With r2SCAN with HSE06 band edges, we obtain for interstitial hydrogen (H_i) in lithium hexatitanate (No. 12) (Δμ at the growth limit of lowest defect ΔHf) a charge-state +1 formation energy (EF at the VB maximum) of -2.49 eV, a charge-state 0 formation energy (EF at the VB maximum) of 1.43 eV and a charge-state -1 formation energy (EF at the VB maximum) of 5.86 eV. Calculations on interstitial hydrogen (H_i) in barium zinc diphosphate (No. 2) with HSE06 yield a trap level Et − Ev (-/+) of 4.53 eV and a trap depth Ec − Et (-/+) of 1.98 eV. With r2SCAN, we obtain for the neutral erbium vacancy (V_Er) in Er5Tl3 intermetallic (No. 193) (Wyckoff position 4d (1/3, 2/3, 0), Er-rich conditions) a formation energy of the unrelaxed defect of 2.70 eV. With HSE06, we obtain for a (2 0 1)-oriented barium tritelluride surface (No. 113) (terminated by a half-occupied layer of Ba over 3 Te, from the bulk band edges) an electron affinity χ of 3.39 eV.